Simulation summary

formula & symmetry & case & theory & result \\
\hline
Hf4AlSe4S4 & F-43m & - & r2SCAN+rVV10 & lowest of the three principal plasma energies 1.84 eV; median-to-maximum ratio of the plasma frequencies along the three principal axes 1; solar absorptivity of a planar surface 74 %; daylight transmittance at a film thickness of 200 nm 13 %; localised surface plasmon Q factor (−ε1/ε2) for 555 nm light 0.00; R(555 nm) 23 % \\
ZnSb3O8 & Immm & - & r2SCAN, for the best-conducting or the mean polarisation & photon energy for an interband contribution of 1 to the imaginary permittivity (light polarized along the best-conducting direction or polarization-averaged) 4.28 eV; lowest plasmon excitation energy (polarization-averaged or polarized along the best-conducting direction) 1.74 eV \\
NiHf2 & I4/mcm & - & DFT (r2SCAN) & net magnetic moment μ 0.0 μB per atom \\
YSi8O & R-3m & temperature: 300 & Boltzmann equation in PET-MAD, on a structure that the potential relaxed and DFT didn't & wave-like tunneling fraction of κL at room temperature from the Boltzmann transport equation with a machine learning potential 2.60 %; relative weight of the four-phonon channel in the scattering of phonons that carry heat, from MLIP-based Boltzmann transport at room temperature 6.5 %; phonon MFP at 50% of cumulative κL at room temperature from the Boltzmann transport equation with an MLIP 61.8 nm; BTE-calculated a-axis lattice thermal conductivity κL at room temperature using a machine learning potential (MLP) 38.11 W m-1 K-1; bb component of the lattice thermal conductivity tensor at room temperature (BTE with MLIP force constants) 38.11 W m-1 K-1; lattice thermal conductivity along [001] at room temperature obtained by solving the BTE with MLIP force constants 12.73 W m-1 K-1 \\